When Ag2LaSrAs2 (#164) (on the lattice of SrLaAg2Sb2) is calculated with GGA-PBEsol, the min. optical phonon freq. at Γ (imag. as negative) is 60.17 cm^-1.
We ran GGA-PBEsol on Au2MoMg (#123) and found that its average DOS within approximately ±0.2 eV of the Fermi level is 0.503 states/eV per atom, its mean Fermi velocity ⟨v_F⟩ is 5.584 10⁵ m/s, its polycrystalline shear modulus in the Voigt-Reuss-Hill approximation is 49.50 GPa, its VRH-averaged elastic modulus E is 133.9 GPa, its stiffness matrix element C11 is 202.6 GPa and its stiffness matrix element C12 is 97.60 GPa.
When HfH2SeS (#12) is calculated with RPA@r2SCAN, the heat of formation is -1.0 eV atom⁻¹.
When AgCuBaO2 (#15) is calculated with GGA-PBEsol, the hole eff. mass (directional harmonic avg.) is 0.754 mₑ, the polycrystalline shear modulus in the Voigt-Reuss-Hill approximation is 21.41 GPa, the VRH-averaged elastic modulus E is 58.35 GPa, the maximum zone-centre vibrational frequency of the computational cell is 615.4 cm^-1, the mixing energy relative to BaCu2O2 and BaAg2O2 in the I41/amd structure is -9.936 meV atom⁻¹ and the polycrystalline Poisson's ratio ν (Hill average) is 0.363.
We ran HSE06 on SnAg4Mg (#216) (on the lattice of MgCu4Sn) and found that its min. optical phonon freq. at Γ (imag. as negative) is -98.41 cm^-1.
We ran SCAN+rVV10 on Zn5CdMgSe7 (#160) and found that its computed lowest direct band-gap energy E_dir is 1.473 eV.
We ran rMS-RPBEl on ScPdCuGe2 (I-4m2) (-1.2% biaxial strain in the (001) plane) and found that its mean atomic volume is 16 Å3/atom.
We ran HSE06 on NiPdGe (#129) (+1.5% biaxial strain in the (110) plane, other dimensions held) and found that its min. optical phonon freq. at Γ (imag. as negative) is 98.30 cm^-1.
When Ni5SiAs (#123) (+1% uniaxial strain along [001], other dimensions held) is calculated with HSE06 (remark: without LO-TO splitting), the top zone-centre optical mode is 319 cm^-1.
When ordered Hf2Se0.5S0.5 (#187) is calculated with revTPSS, the heat of formation is -1.0 eV atom⁻¹.
We ran LDA on CdPtF6 (#148) and found that its min. optical phonon freq. at Γ (imag. as negative) is 117.9 cm^-1, its average electronic part of the relative permittivity is 3.219, its orientationally averaged refractive index in the long-wavelength limit is 1.794 and its birefringence (n_e − n_o) is 0.056.
We ran vdW-DF-C09 on SrMg2H6 (P-31m) (-2.25% biaxial strain in the (11-20) plane) and found that its mean atomic volume is 12 Å3/atom.
We ran GGA-PBEsol on ordered In0.25Ga0.75As0.5Sb0.25P0.25 (#6) and found that its min. optical phonon freq. at Γ (imag. as negative) is 38.15 cm^-1.
When RuCu8 (I4/mmm) is calculated with r²SCAN, the density ρ is 9.561 g/cc, the nearest-neighbor distance averaged over all atoms is 2.521 Å, the unit-cell edge length a is 7.652 Å, the cell parameter along the c axis is 3.616 Å and the mean bond length between the Cu site and its 12 nearest neighbours is 2.550 Å.
We ran optB88-vdW on ZrTaSi (I4/mmm) and found that its average DOS within approximately ±0.2 eV of the Fermi level is 0.520 states/eV per atom.
When SnZnCa2 (#123) is calculated with r²SCAN, the heat of formation is -0.5 eV atom⁻¹.
When ordered Sc0.6Al0.4N (#166) (+1% biaxial strain in the (0001) plane) is calculated with CHGNet 0.3.0+D3(BJ) (machine-learned potential), the E(ε) − E(0) is 2.049 meV atom⁻¹ and the direction-averaged in-plane stress σ_ip (positive for tension) is 3.352 GPa.
When Y2C (#164) is calculated with AM05 (remark: doubtful: it includes the strain energy of another functional's geometry), the heat of formation is -0.3 eV atom⁻¹.
When Ba2AlTaO6 (Fm-3m) is calculated with HSE06, the computed electronic band gap is 4.8 eV.
We ran r²SCAN on ordered ZnSe0.5Te0.5 (#166) (on the lattice of Sn2SeTe) and found that its average DOS within approximately ±0.2 eV of the Fermi level is 0.960 states/eV per atom.
We ran GGA-PBEsol on AlIn2P2As (#8) (remark: without LO-TO splitting) and found that its top zone-centre optical mode is 402 cm^-1.
We ran GFN1-xTB (tight binding) on PbSi3CGe3 (#25) and found that its mean atomic volume is 21 Å3/atom.
When Mg3CdSe4 (Cm) is calculated with GGA-PBEsol, the mean atomic volume is 27 Å3/atom.
We ran r2SCAN+D3(BJ)-ATM on Zn2As3Br (#15) and found that its mean atomic volume is 22 Å3/atom.